Simulation summary

hafnium oxide (HfO$_{2}$) [Pca2$_{1}$], La replacing Hf ($\mathrm{La_{Hf}}$), charge +2, spin 3/2, about C1 symmetry, nucleus: O with 3 Hf at 2.14 to 2.27 Å and 1 O at 2.29 Å, with the most spin by HSE06 (remark: a lower, rearranged state exists; the ground state is unsure; the defect's images may have set the spin's place; the electron may be partly the host's own) => ¹⁷O Fermi contact term -19.5 MHz, anisotropic part b of the ¹⁷O hyperfine interaction (A∥ = a$_{iso}$ + 2b) -31.3 MHz, C$_{Q}$(¹⁷O) -9.06 MHz, quadrupole asymmetry parameter 0.05, net spin within the atom's Voronoi cell 0.604 electrons, local s-channel spin population (PAW-sphere projection) 0.012 electrons